DFT results

surface reaction SiC(a) → C(a) + Si(a) on the Mo(321) facet; optB88-vdW//rev-vdW-DF2 (remark: not checked against measurements); Δ_rE for separately adsorbed species 0.00 eV
bare Ru(0001), reaction Ru(tmm)(CO)3 → C7H5O3Ru* + H* (by C-H scission; Ru(tmm)(CO)3 = tricarbonyl(trimethylenemethane)ruthenium) at a full inhibitor layer of ethanol (bound by EtOH → C2H5O* + ½ H2; 5.7 per nm²), 1.57 nm² cell; r²SCAN+rVV10 (remark: not checked against measurements; the inhibitors move aside, over an unknown barrier); reaction energy from the separated reactants to the adsorbed products 0.02 eV